Crystal	Space group	Case	Method	Remark	Result
Sr-doped, O-deficient tetragonal Hf₀.₅Zr₀.₅O₂ (P42/nmc) with Sr on 3.12% of cation sites and compensating vacancies on 1.56% of O sites	-	coherent with the (001) plane of the polar phase at -3% biaxial strain, in its own most stable orientation, one SQS supercell (Zr₁₆Hf₁₅SrO₆₃)	r2SCAN+rVV10	-	average QTAIM atomic charge of Sr 1.59 e; average QTAIM atomic charge of Hf 2.72 e; average QTAIM atomic charge of Zr 2.69 e; average QTAIM atomic charge of O -1.36 e
α-Al2O3	R-3c	Fe on Al's site, charge -2, spin 3/2, about C3 symmetry, nucleus: Al with 6 O at 1.89 to 1.93 Å, 2.77 Å from the atom with the most spin	PBEsol on HSE06 geometries	-	quadrupole coupling constant CQ(²⁷Al) 1.32 MHz; net spin within the atom's Voronoi cell 0.002 electrons
alpha-Ge	-	O–Si complex (Oᵢ–Si(Ge)), at the measured lattice, charge 0, atom: Si with 1 O at 1.61 Å and 3 Ge at 2.37 to 2.39 Å, part of the defect	r2SCAN ΔSCF	such values missed their lab check; one k-point can split like atoms by about 0.3 eV; the frozen core may make Si's shifts 10 to 20% too large	Si 2p core-level binding energy shift relative to substitutional Si on the Ge site in charge state 0 0.38 eV; Si 2p initial-state CLS vs. Si_Ge (q = 0) 0.03 eV; core-hole screening contribution to the Si 2p binding-energy shift with respect to substitutional Si_Ge with charge 0 0.35 eV
gas-phase ion-pair formation e⁻ + RhCp(CNMe) → RhCp⁺ + CNMe⁻ (as loosely held pieces) + e⁻	-	CNMe: methyl isocyanide	B2GP-PLYP-D3(BJ)//ωB97X-D3(BJ)	not checked against measurements; a ground state's spin is unsure	Eth (thermochemical, 0 K) 8.63 eV
β-Si₃N₄(0001) with 6.0 OH and 6.0 NH per nm², after replacing 2.0 OH per nm² by Cl	-	periodic surface cell, 1.50 nm² in area	r2SCAN+rVV10	the starting surface has a lower form	valence-band maximum (VBM) of the upper half-slab on the absolute vacuum scale -6.60 eV; LUMO level of the upper half of the slab relative to vacuum -1.28 eV
amorphous Al₂O₃ layer between (110)-oriented molybdenum electrodes with an additional 6.2 oxygen atoms per square nanometre	-	Mo atom (bonded to 2 O at 2.19 to 2.20 Å and 7 Mo at 2.54 to 3.10 Å; in the electrode's outer plane) in a stack	r2SCAN ΔSCF	atoms' shifts narrowly missed their lab check; one small model of the interface; the stack has a lower, rebuilt form	Fermi-level-referenced Mo 3d5/2 binding energy (calibrated with one measured line) 228.09 eV; Mo 3d core-level shift relative to the mean binding energy inside the electrode 0.03 eV
gas-phase EI fragmentation pathway WCl₃Br + e⁻ → WCl₂Br + Cl⁺ + 2e⁻	-	-	ωB97M-V//ωB97X-D3(BJ)	not checked against measurements	Eth (thermochemical, 0 K) 16.80 eV
elementary step SiHI₃* → SiHI₂* + I* on the Si-terminated (011) surface of IrSi (axes b < a < c)	-	-	harmonic transition-state theory on r2SCAN+rVV10//rev-vdW-DF2	the same calculation in rev-vdW-DF2 missed its lab check on barriers; it probably has a faster way to split; a reactant or product has no intact minimum	300 °C reverse rate constant per site at unit coverages, log10(k/s⁻¹) -9.5